Simulation summary

D022 NbAl3 (I4/mmm), Zr substituting for Al (site 1 of 2), 1 in 27
functional: MS-B86bl
near-Fermi-level density of states (DOS, window half-width ≈ 0.4 eV): 0.200 states/eV per atom

Rh2TaMg (P4/mmm, no. 123), Hf_Ta, 1/8 substitution
functional: DFT (PBEsol)
near-Fermi-level density of states (DOS, window half-width ≈ 0.4 eV): 0.763 states/eV per atom

V3MoSe8 (Pm, no. 6), Va_V[0] (site 1 of 3), 24-atom supercell
functional: r²SCAN+rVV10
near-Fermi-level density of states (DOS, window half-width ≈ 0.4 eV): 0.349 states/eV per atom
spin polarization P close to the Fermi level: 9.88 %
net μ_spin per cell: 2.43 μB
maximum local spin moment: 1.023 μB

IrNbTa2 (P42/mmc, no. 131)
functional: HSE12s
near-Fermi-level density of states (DOS, window half-width ≈ 0.4 eV): 0.431 states/eV per atom

PbNbF6 (Fm-3m)
functional: DFT (PBEsol)
near-Fermi-level density of states (DOS, window half-width ≈ 0.4 eV): 1.019 states/eV per atom

Ru4SrSb12 (Im-3, no. 204)
functional: DFT-LDA
near-Fermi-level density of states (DOS, window half-width ≈ 0.4 eV): 0.665 states/eV per atom

GaPt3Ba2 (Pmm2, no. 25)
functional: r²SCAN+SOC
near-Fermi-level density of states (DOS, window half-width ≈ 0.4 eV): 0.495 states/eV per atom

Zr3Hf3C2N4 (P3m1, no. 156)
functional: DFT-LDA
near-Fermi-level density of states (DOS, window half-width ≈ 0.4 eV): 0.269 states/eV per atom

SnNiNb (P63/mmc, no. 194), V_Ni[0], 36-atom supercell
functional: HISS
near-Fermi-level density of states (DOS, window half-width ≈ 0.4 eV): 0.417 states/eV per atom

Ni3Sn7 (Im-3m), neutral Sn vacancy (7-fold site), 40-atom cell
functional: r²SCAN+rVV10
remark: doubtful
near-Fermi-level density of states (DOS, window half-width ≈ 0.4 eV): 0.524 states/eV per atom

InGaSn2 (P4/mmm)
functional: DFT (PBEsol)
remark: doubtful: the k-mesh, or the interpolation on it, may be too coarse
near-Fermi-level density of states (DOS, window half-width ≈ 0.4 eV): 0.402 states/eV per atom

In3La5 (I4/mcm, no. 140)
functional: HSE06 hybrid DFT
near-Fermi-level density of states (DOS, window half-width ≈ 0.4 eV): 0.787 states/eV per atom

PdNi2Ge2Si (P4mm), neutral Pd vacancy, 24-atom cell
functional: SCAN
near-Fermi-level density of states (DOS, window half-width ≈ 0.4 eV): 0.458 states/eV per atom

Al5Ni3PtTi (P1, no. 1), V_Ni[0] (next to 8 Al, 2 Ni and 2 Pt), 30-atom supercell
functional: vdW-DF-cx
near-Fermi-level density of states (DOS, window half-width ≈ 0.4 eV): 0.494 states/eV per atom

Y2Ge3 (Immm, no. 71)
functional: MS-B86bl
near-Fermi-level density of states (DOS, window half-width ≈ 0.4 eV): 0.349 states/eV per atom

Al7Ag (Fm-3m, no. 225), Zn_Al (next to 2 Ag and 10 Al), 1/28 substitution
functional: DFT (PBEsol)
near-Fermi-level density of states (DOS, window half-width ≈ 0.4 eV): 0.381 states/eV per atom

Ni4CoFe (Pmm2, no. 25), Ni_Fe[0], 36-atom supercell
functional: DFT (PBEsol)
near-Fermi-level density of states (DOS, window half-width ≈ 0.4 eV): 1.148 states/eV per atom
spin polarization P close to the Fermi level: -58.61 %
net μ_spin per cell: 39.17 μB
maximum local spin moment: 2.704 μB

Cu4ScLa (P6/mmm, no. 191), Sc_La[0], 24-atom supercell
functional: r²SCAN+SOC
near-Fermi-level density of states (DOS, window half-width ≈ 0.4 eV): 0.688 states/eV per atom

RhPt5Zn6 (P2/m)
functional: TM
near-Fermi-level density of states (DOS, window half-width ≈ 0.4 eV): 0.282 states/eV per atom

Ba3ZrTa2O9 (P4/mmm)
functional: HISS
near-Fermi-level density of states (DOS, window half-width ≈ 0.4 eV): 0.160 states/eV per atom

Cu5Pd5Y2 (Pmmm, no. 47), Pt_Pd (next to 4 Cu, 5 Pd and 3 Y), 1/10 substitution
functional: r2SCAN meta-GGA
near-Fermi-level density of states (DOS, window half-width ≈ 0.4 eV): 0.312 states/eV per atom

SnGa4Ca2Ge (Cmmm, no. 65)
functional: OFR2
near-Fermi-level density of states (DOS, window half-width ≈ 0.4 eV): 0.434 states/eV per atom

GaNi5Ir2 (Fmmm, no. 69), Zn_Ga, 1/4 substitution
functional: r²SCAN+SOC
near-Fermi-level density of states (DOS, window half-width ≈ 0.4 eV): 1.244 states/eV per atom

CoRuP2 (P21/m), neutral P-on-Co antisite, 32-atom cell
functional: vdW-DF-cx
near-Fermi-level density of states (DOS, window half-width ≈ 0.4 eV): 0.439 states/eV per atom

Al3CoY3Si2 (P31m, no. 157), Co_Al[0], 27-atom supercell
functional: r2SCAN meta-GGA
near-Fermi-level density of states (DOS, window half-width ≈ 0.4 eV): 0.336 states/eV per atom
spin polarization P close to the Fermi level: 0.28 %
net μ_spin per cell: 1.852 μB
maximum local spin moment: 1.701 μB

Ga6Ca2SiGe (Amm2, no. 38)
functional: AM05
near-Fermi-level density of states (DOS, window half-width ≈ 0.4 eV): 0.294 states/eV per atom

Zn8Ca3Sr (Cm, no. 8), N_i[0], 36-atom supercell
functional: r2SCAN meta-GGA
near-Fermi-level density of states (DOS, window half-width ≈ 0.4 eV): 0.458 states/eV per atom

SnSi6C2Ge5 (P1, no. 1), P_Ge (site 1 of 5), 1/10 substitution
functional: HSE06 hybrid DFT
near-Fermi-level density of states (DOS, window half-width ≈ 0.4 eV): 0.109 states/eV per atom

Co3CdO4 (Pm-3m, no. 221)
functional: DFT (PBEsol)
remark: not the ground state
near-Fermi-level density of states (DOS, window half-width ≈ 0.4 eV): 1.218 states/eV per atom
spin polarization P close to the Fermi level: -80.91 %
arithmetic mean of the Voigt and Reuss shear moduli: 18.27 GPa
aggregate Young's modulus Y (VRH): 53.04 GPa
maximum phonon frequency at Γ (simulation cell): 563.7 cm⁻¹
maximum local spin moment: 2.579 μB

Ta3TiVC5 (R3m), Zr substituting for Ta (site 3 of 3), 1 in 12
functional: r²SCAN+SOC
remark: doubtful: the cells may differ in a second way, such as a distortion that only some of them made, so their differences needn't come from the stated change
near-Fermi-level density of states (DOS, window half-width ≈ 0.4 eV): 0.315 states/eV per atom

Ba2Au3Sn4Ge (P-4m2), neutral Ge-on-Sn antisite (site 1 of 3), 30-atom cell
functional: HSE06 hybrid DFT
near-Fermi-level density of states (DOS, window half-width ≈ 0.4 eV): 0.328 states/eV per atom

Ir6Hf5Mg (C2/m, no. 12), Pt_Ir (next to 6 Hf, 4 Ir and 2 Mg), 1/12 substitution
functional: SCAN+rVV10
near-Fermi-level density of states (DOS, window half-width ≈ 0.4 eV): 0.480 states/eV per atom